DFT results

r²SCAN gives MgNbRh2 (I4/mmm) (remark: metallic, and in good metals electrons carry most of the heat) a bulk over shear modulus of 2.61, a longitudinal sound speed of 5.75 km/s, a transverse sound speed of 2.90 km/s, a mean sound speed of 3.25 km/s, a Debye temperature of 390 K and a minimum lattice thermal conductivity of 1.0 W/(m K).
r²SCAN gives Au3GeP7 (P2_1/m) (remark: metallic, and in good metals electrons carry most of the heat) a bulk over shear modulus of 2.01, a longitudinal sound speed of 4.75 km/s, a transverse sound speed of 2.60 km/s, a mean sound speed of 2.90 km/s, a Debye temperature of 326 K and a minimum lattice thermal conductivity of 0.79 W/(m K).